Within r²SCAN+rVV10, the (331) surface of Co2CrGe in Fm-3m is found to have a vacuum work function of 4.31 eV.
A (331)-oriented surface of AlMn2Nb in Fm-3m was studied in r²SCAN, where its vacuum work function equals 3.87 eV.
A (011)-oriented surface of As2FeNi in P21/m was studied in r²SCAN, where its vacuum work function equals 4.98 eV.
A (001)-oriented surface of niobium trisulfide-HP in P21/m was studied in r²SCAN+rVV10, where its vacuum work function equals 4.60 eV.
A (10-17)-oriented surface of CoFe2Mn2 in R-3m was studied in r²SCAN, where its vacuum work function equals 3.95 eV.
Within r²SCAN, a (10-12)-oriented surface of COsTa2 in P63/mmc is found to have a vacuum work function of 4.05 eV.
Within r²SCAN, the (130) surface of W4Al in I4/m is found to have a vacuum work function of 3.94 eV.
Within r²SCAN+rVV10, a (102)-oriented surface of As3Au in I-42d is found to have a vacuum work function of 5.10 eV.
A (0001)-oriented surface of iron(III) selenide (Fe2Se3) in R-3c was studied in r²SCAN, where its vacuum work function equals 5.50 eV.
A (113)-oriented surface of Pd15Sn4Y in P4/mmm was studied in r²SCAN, where its vacuum work function equals 4.47 eV.
A (10-10)-oriented surface of GeNTi2 in P63/mmc was studied in r²SCAN, where its vacuum work function equals 3.57 eV.
A (210)-oriented surface of AlMgN4NbW in Pbcm was studied in r²SCAN, where its vacuum work function equals 3.55 eV.
A (110)-oriented surface of manganese monogermanide (MnGe) in P213 was studied in GGA-PBEsol, where its vacuum work function equals 4.78 eV.
The (11-24) surface of FeCuGa in P63/mmc was studied in r²SCAN, where its vacuum work function equals 4.57 eV.
Within r²SCAN, a (100)-oriented surface of Co2CuSe2 in P-4m2 is found to have a vacuum work function of 5.13 eV.
Within r²SCAN, a (111)-oriented surface of AsNiTa in Pnma (no spin) is found to have a vacuum work function of 4.44 eV.
A (11-20)-oriented surface of B18K5RbSi6 in P3m1 was studied in r²SCAN, where its vacuum work function equals 3.40 eV.
Within r²SCAN, a (210)-oriented surface of CoGeMn4 in P42/mmc is found to have a vacuum work function of 4.09 eV.
A (110)-oriented surface of AsCo4Mn2Si in I41/amd was studied in r²SCAN, where its vacuum work function equals 4.51 eV.
Within GGA-PBEsol, a (0001)-oriented surface of CuMg4Mo6N12 in P312 is found to have a vacuum work function of 3.46 eV.
A (21-30)-oriented surface of AlFe3Ti2 in P63/mmc was studied in r²SCAN, where its vacuum work function equals 3.90 eV.
A (10-10)-oriented surface of B3Fe7 in P63mc was studied in r²SCAN, where its vacuum work function equals 4.17 eV.
Within GGA-PBEsol, the (210) surface of Fe4GaS8 in F-43m (no spin) is found to have a vacuum work function of 5.28 eV.
The (211) surface of HfMn3Co4 in Im-3m was studied in r²SCAN, where its vacuum work function equals 4.07 eV.
A (001)-oriented surface of LaN2Ti in P4/nmm was studied in r²SCAN, where its vacuum work function equals 3.06 eV.
Within GGA-PBEsol, a (110)-oriented surface of MoN9 in Pm-3m is found to have a vacuum work function of 4.90 eV.
Within r²SCAN, a (110)-oriented surface of AlLiPtTi in F-43m is found to have a vacuum work function of 3.52 eV.
A (010)-oriented surface of FeMn3 in Immm was studied in r²SCAN, where its vacuum work function equals 4.46 eV.
The (10-12) surface of Ca2La3V3O13 in P63/m was studied in r²SCAN, where its vacuum work function equals 3.28 eV.
Within r²SCAN+rVV10, the (110) surface of Au2AgPb in Fm-3m is found to have a vacuum work function of 4.58 eV.
Within r²SCAN, a (100)-oriented surface of chromium monogermanide (CrGe) in P213 is found to have a vacuum work function of 4.31 eV.
Within r²SCAN, a (112)-oriented surface of Co4Ge2MnTi in P4/mmm is found to have a vacuum work function of 4.47 eV.